Ca$_4$Ag$_3$AuAs$_4$ (Imm2, No. 44) was studied in r²SCAN (remark: without LO-TO splitting), where its highest phonon wavenumber at q = 0 (without LO–TO splitting) equals 233 1/cm.

monoclinic BaPbO$_3$ (constrained to the SrPbO$_3$ lattice) was studied in PBEsol (remark: without LO-TO splitting), where its highest phonon wavenumber at q = 0 (without LO–TO splitting) equals 619 1/cm.

Within r²SCAN, CdSiBi$_2$ (I$\bar{4}$2d, No. 122) (remark: without LO-TO splitting) is found to have a highest phonon wavenumber at q = 0 (without LO–TO splitting) of 298 1/cm.

Co2FeAl (Fm-3m) (-3% biaxial strain in the (001) plane, other dimensions held) was studied in r²SCAN (remark: without LO-TO splitting), where its highest phonon wavenumber at q = 0 (without LO–TO splitting) equals 400 1/cm.